rhombohedral chromium hexafluoride (CrF₆) (R3̄, rhombohedral), +0.75% biaxial strain parallel to (112̄0); HSE06; computed Eg^dir: 3.459 eV
tetragonal carbon dioxide (CO₂) (P4₂/mnm, tetragonal); HSE06+D3; computed Eg^dir: 8.740 eV
orthorhombic Al₄CuMn₃ (Pmmm, orthorhombic); r²SCAN; density of states within about 0.2 eV of the Fermi energy: 0.561 states/eV per atom; spin polarisation of the electronic states near the Fermi level: -31.28 %; maximum local spin moment: 2.757 μB
SrAg2SeTe (P3m1); PET-OMAD-S (machine-learned potential); incompressibility: 48 GPa
monoclinic Cu₄ScSr₂YZn₄ (C2/m, monoclinic); HISS; average volume per atom: 21.4 Å3/atom
monoclinic Br₆I₃KRb₂ (C2/m, monoclinic); HSE06; electron effective mass m*: 0.77 m₀
SnGeP2 (I-42d); r²SCAN; average volume per atom: 22.7 Å3/atom
ZrNi6Ge6 (P6/mmm); MACE-MPA-0 (machine-learned potential); average volume per atom: 13.8 Å3/atom
Hf3Nb2Se9Te (P3m1); rVV10; average volume per atom: 25.1 Å3/atom
cubic C₃Sc₄ (I4̄3d, cubic), -1.6% biaxial strain parallel to (110); LDA; computed Eg^dir: 0.196 eV
tetragonal Al₂NiRu₂ (I4mm, tetragonal); LDA; density of states within about 0.2 eV of the Fermi energy: 1.120 states/eV per atom
tetragonal digallium pentatelluride (Ga₂Te₅) (I4/m, tetragonal), +1.12% shear deformation between [001] and [100]; HSE06 (remark: doubtful); electron effective mass m*: 0.20 m₀
monoclinic Au₂CuSn₄ (C2/m, monoclinic), +3% biaxial strain parallel to (010); r²SCAN; unit cell dimension a: 13.16 Å; unit-cell parameter b: 4.034 Å; unit cell dimension c: 7.293 Å; mass density: 9.602 g/cm^3; mean nearest-neighbour (NN) spacing: 2.731 Å; longest Cu–X distance (X = first-shell neighbor): 2.764 Å
Ruddlesden–Popper Cd₂F₇K₃ (I4/mmm, tetragonal); GW (G0W0 from HSE06); computed bandgap energy: 7.43 eV
orthorhombic AlCoGaY (Cmc2₁, orthorhombic); AM05+U+SOC; density of states within about 0.2 eV of the Fermi energy: 0.759 states/eV per atom
MnAl12 (Im-3); HSEsol; computed bandgap energy: 0.00 eV
CsCl-type lanthanum antimonide; HSE12; density of states within about 0.2 eV of the Fermi energy: 0.311 states/eV per atom; average vF: 5.140 10⁵ m/s
trigonal HfSe₆SnZr (P3m1, trigonal); HSE06; computed Eg^dir: 1.710 eV
orthorhombic PbS₂Se₂Zn₃ (Cmm2, orthorhombic); PBEsol; enthalpy of formation: -0.54 eV per atom
tetragonal CaOSnSr₂ (P4/mmm, tetragonal); PBEsol; average volume per atom: 25.0 Å3/atom
Ag2GeS3 (Cmc21); r²SCAN; enthalpy of formation: -0.30 eV per atom; vs experiment: formation enthalpy = -198 kJ/mol (298 K, EMF)
rhombohedral Cd₇Se₃Te₄ (R3m, rhombohedral); Stillinger-Weber (force field); elastic stiffness constant C44: 21.69 GPa; isotropic Poisson ratio (VRH): 0.284; polycrystalline longitudinal sound velocity: 3.663 km/s; polycrystalline transverse sound velocity: 2.010 km/s; Debye temperature (elastic): 212.0 K
rhombohedral Cd₃PbSe₅Sn (R3m, rhombohedral); PBEsol; average volume per atom: 24.3 Å3/atom
monoclinic CaO₅Pb₂ (C2/c, monoclinic); AK13 (remark: doubtful); directionally averaged hole effective mass (harmonic mean): 1.856 m₀
tetragonal Ca₂O₄V (I4/mmm, tetragonal); PBEsol; total magnetic moment per atom: 0.12 μ_B/atom
spinel cobalt ferrite (Fd3̄m, cubic); PBEsol (remark: doubtful); enthalpy of formation: -1.18 eV per atom; vs experiment: formation enthalpy = -1087.8 kJ/mol
trigonal CrMo₂O₈ (P3̄m1, trigonal); N12-SX; total magnetic moment per atom: 0.18 μ_B/atom
orthorhombic Mg₂Pb₃S₂Se₃ (Imm2, orthorhombic), -1.5% uniaxial strain parallel to [100]; r²SCAN; directionally averaged hole effective mass (harmonic mean): 0.307 m₀; strain energy: 1.437 meV per atom; longitudinal stress in uniaxial tension (+) or compression (−): -1.206 GPa
cubic Ga₂NTi₆ (Fm3̄m, cubic); PBEsol+DMFT; computed bandgap energy: 0.00 eV
tetragonal bismuth titanate; PBEsol; strong optical absorption onset E_onset at 10 μm⁻¹: 3.083 eV; reflectivity R(λ = 589 nm): 26.51 %; refractive index n (λ = 589 nm): 3.123; extinction coefficient at 589 nm: 0.000; refractive index n (λ = 193 nm): 2.080; extinction coefficient at 193 nm: 2.271; vs experiment: Bi4Ti3O12 (phase not stated): refractive index = 2.6725 (at 589 nm)
cubic Co₂MgZr (Fm3̄m, cubic); HSEsol; computed bandgap energy: 0.00 eV
trigonal Fe₂Sn (P3̄m1, trigonal); r²SCAN; elastic stiffness constant C12: 79.04 GPa; elastic stiffness constant C13: 70.51 GPa; elastic stiffness constant C33: 187.6 GPa; elastic stiffness constant C44: 42.05 GPa; maximum local spin moment: 2.758 μB; isotropic Poisson ratio (VRH): 0.345